Simulation summary

Crystal & Symmetry & Theory & Volume per atom [Å³ per atom] \\
\hline
BaSrPt4GeSb3 & I212121 & DFT-r2SCAN & 23 \\